Simulation summary

PBE predicts that a slab model of the (0001) surface of Pt2Rh (film thickness ~14 Å, {111}-oriented with respect to the parent cubic axes, Ni in place of the outermost Pt) (remark: doubtful) has a WF of 4.6 eV.